DFT results

According to PBEsol, a dilute Cd solute in Mo5C2 [C2/c] has a heat of solution of cadmium on the molybdenum sublattice of 1.99 eV, an enthalpy of solution of Cd substituting for Mo at the solubility limit of 1.99 eV and a volume change per Cd atom substituting for Mo of 4.1 Å3.